## In-Ga-Zn oxide (amorphous, 5:1:6 metal atomic ratio), O atom (bonded to 2 In, 1 Ga and 1 Zn; 2.94 Å from the defect) at interstitial H (charge +1; as a hydroxyl; nearest metals In at 2.5 Å, In at 2.6 Å, In at 2.7 Å, Ga at 2.7 Å and Zn at 3.0 Å)
LAK on r2SCAN geometries results
remark: such values missed their lab check; a learned potential made the glass; the sign means little, as η is near 1
quadrupole coupling C_Q of ¹⁷O: 2.61 MHz

## amorphous In-Ga oxide (In:Ga = 1:5), O atom (bonded to 3 Ga; 3.23 Å from the defect) at an O vacancy (charge 0; the missing O was bonded to 3 Ga; nearest metals Ga at 1.4 Å, Ga at 1.6 Å, Ga at 2.8 Å, Ga at 3.2 Å and Ga at 3.4 Å)
LAK on r2SCAN geometries results
remark: such values missed their lab check; a learned potential made the glass
quadrupole coupling C_Q of ¹⁷O: 4.21 MHz

## a-InGaZnO4 obtained at a quenching rate of 3 K ps⁻¹, O atom (bonded to 1 In, 1 Ga and 1 Zn at 1.84 to 2.16 Å), non-defective cell, melt-quench realization 6
HSE06 on r2SCAN geometries results
remark: such values missed their lab check; a learned potential made the glass
quadrupole coupling C_Q of ¹⁷O: 5.60 MHz

## amorphous In-Zn-O with In:Zn = 2:1, O atom (bonded to 3 In and 1 Zn; 3.40 Å from the defect) at interstitial H (charge -1; as a hydroxyl; nearest metals Zn at 2.3 Å, Zn at 2.4 Å, Zn at 2.7 Å, In at 2.7 Å and In at 3.0 Å)
HSE06 on r2SCAN geometries results
remark: such values missed their lab check; a learned potential made the glass; it may ionize in a larger cell; metals trap two of the electrons, and in HSE06 such forms are almost never as stable as charge +1
quadrupole coupling C_Q of ¹⁷O: -1.63 MHz

## amorphous In-Ga-O with In:Ga = 3:1, O atom (bonded to 1 In and 2 Ga; 3.98 Å from the defect) at interstitial H (charge -1; as H on metal; nearest metals In at 1.8 Å, In at 2.3 Å, Ga at 2.4 Å, Ga at 2.6 Å and Ga at 2.9 Å)
LAK on r2SCAN geometries results
remark: such values missed their lab check; a learned potential made the glass; it may ionize in a larger cell; usually not the lowest form at this charge
quadrupole coupling C_Q of ¹⁷O: 3.78 MHz

## In-Ga-Zn oxide (amorphous, 3:1:1 metal atomic ratio), O atom (bonded to 4 In; 3.22 Å from the defect) at an O vacancy holding two H (charge +2; as one H on metal and a hydroxyl; the missing O was bonded to 1 In and 2 Ga; nearest metals Ga at 1.9 Å, Ga at 2.2 Å, In at 2.8 Å, In at 3.4 Å and In at 3.5 Å)
LAK on r2SCAN geometries results
remark: such values missed their lab check; a learned potential made the glass
quadrupole coupling C_Q of ¹⁷O: 1.65 MHz

## amorphous In-Zn-O with In:Zn = 5:1, O atom (bonded to 3 In; to 4 In without the defect; 1.76 Å from the defect) at an O vacancy (charge +2; the missing O was bonded to 3 In; nearest metals In at 1.9 Å, In at 2.1 Å, In at 3.0 Å, In at 3.6 Å and In at 3.7 Å)
HSE06 on r2SCAN geometries results
remark: such values missed their lab check; a learned potential made the glass; includes a lasting rearrangement of the glass
quadrupole coupling C_Q of ¹⁷O: 6.39 MHz

## Ga2O3 (amorphous), O atom (bonded to 3 Ga; 2.29 Å from the defect) at an O vacancy holding one H (charge +1; as H on metal; the missing O was bonded to 3 Ga; nearest metals Ga at 1.6 Å, Ga at 2.8 Å, Ga at 3.0 Å, Ga at 3.1 Å and Ga at 3.3 Å)
HSE06 on r2SCAN geometries results
remark: such values missed their lab check; a learned potential made the glass
quadrupole coupling C_Q of ¹⁷O: 6.40 MHz

## In-Ga-Zn oxide (amorphous, 10:1:1 metal atomic ratio), O atom (bonded to 3 In; to 4 In without the defect; 2.38 Å from the defect) at an O vacancy (charge +2; the missing O was bonded to 4 In; nearest metals In at 2.1 Å, In at 2.2 Å, In at 2.5 Å, In at 2.6 Å and Zn at 3.4 Å)
HSE06 on r2SCAN geometries results
remark: such values missed their lab check; a learned potential made the glass
quadrupole coupling C_Q of ¹⁷O: 5.28 MHz

## amorphous In-Ga-Zn oxide (In:Ga:Zn = 1:4:1), O atom (bonded to 3 Ga; 2.94 Å from the defect) at an O vacancy (charge 0; the missing O was bonded to 3 Ga; nearest metals Ga at 2.2 Å, Ga at 2.3 Å, Ga at 2.3 Å, Zn at 2.8 Å and Ga at 3.1 Å)
LAK on r2SCAN geometries results
remark: such values missed their lab check; a learned potential made the glass; includes a lasting rearrangement of the glass
quadrupole coupling C_Q of ¹⁷O: 5.94 MHz

## amorphous In-Ga-O with In:Ga = 1:2, O atom (bonded to 1 In and 2 Ga; 3.24 Å from the defect) at an O vacancy (charge 0; the missing O was bonded to 1 In and 2 Ga; nearest metals Ga at 1.7 Å, In at 1.8 Å, Ga at 2.4 Å, Ga at 3.4 Å and Ga at 3.4 Å)
HSE06 on r2SCAN geometries results
remark: such values missed their lab check; a learned potential made the glass; it may ionize in a larger cell
quadrupole coupling C_Q of ¹⁷O: 4.36 MHz

## amorphous In-Zn oxide (In:Zn = 1:3), O atom (bonded to 2 In and 2 Zn; 3.67 Å from the defect) at interstitial H (charge -1; as H on metal; nearest metals Zn at 1.7 Å, Zn at 1.8 Å, Zn at 2.4 Å, Zn at 3.0 Å and Zn at 3.3 Å)
r²SCAN results
remark: such values missed their lab check; a learned potential made the glass; it may ionize in a larger cell; usually not the lowest form at this charge
quadrupole coupling C_Q of ¹⁷O: 2.56 MHz
field-gradient asymmetry η: 0.85

## In-Ga-Zn oxide (amorphous, 1:3:6 metal atomic ratio), O atom (bonded to 2 Ga and 2 Zn; 3.46 Å from the defect) at interstitial H (charge +1; as a hydroxyl; nearest metals Ga at 2.4 Å, Zn at 2.6 Å, Zn at 2.6 Å, Ga at 2.8 Å and Zn at 3.1 Å)
HSE06 on r2SCAN geometries results
remark: such values missed their lab check; a learned potential made the glass
quadrupole coupling C_Q of ¹⁷O: 3.44 MHz

## amorphous Ga-Zn oxide (Ga:Zn = 1:2), O atom (bonded to 4 Zn; 2.93 Å from the defect) at an O vacancy (charge +2; the missing O was bonded to 1 Ga and 3 Zn; nearest metals Zn at 2.3 Å, Zn at 2.4 Å, Zn at 2.7 Å, Ga at 3.0 Å and Ga at 3.5 Å)
HSE06 on r2SCAN geometries results
remark: such values missed their lab check; a learned potential made the glass
quadrupole coupling C_Q of ¹⁷O: 1.02 MHz

## amorphous Ga-Zn oxide (Ga:Zn = 5:1), O atom (bonded to 3 Ga at 1.84 to 1.97 Å), defect-free, quenched sample 7
r²SCAN results
remark: such values missed their lab check; a learned potential made the glass
quadrupole coupling C_Q of ¹⁷O: 5.97 MHz
field-gradient asymmetry η: 0.05

## In-Ga-Zn oxide (amorphous, 2:3:1 metal atomic ratio), O atom (bonded to 2 In, 1 Ga and 1 Zn; 2.87 Å from the defect) at an O vacancy (charge +2; the missing O was bonded to 2 In, 1 Ga and 1 Zn; nearest metals In at 2.3 Å, Zn at 2.3 Å, In at 2.9 Å, Ga at 2.9 Å and Ga at 3.4 Å)
r²SCAN results
remark: such values missed their lab check; a learned potential made the glass
quadrupole coupling C_Q of ¹⁷O: 3.27 MHz
field-gradient asymmetry η: 0.59